| crystal | case | theory | remark | result |
|---|---|---|---|---|
| the gas-phase dissociation dmbd → CH3C(CH2)C(CH2)2 + H | parent molecule: 2,3-dimethyl-1,3-butadiene | CCSD(T)//ωB97X-D3(BJ) | not checked against measurements | dissociation energy at 0 K 3.86 eV |
| amorphous oxide with a metal composition of In:Ga:Zn = 3:1:2 | O atom (bonded to 4 In at 2.17 to 2.33 Å), melt-quench model no. 6, without defects | LAK on r2SCAN geometries | such values missed their lab check; a learned potential made the glass | ¹⁷O quadrupolar coupling constant C_Q 3.95 MHz |